InN (F-43m), -2.4% biaxial strain in the (001) plane, other dimensions held | GGA-PBE | theoretical Eg: 0.00 eV; vs experiment: unstrained InN (zincblende, F-43m): band gap 0.61 eV (direct)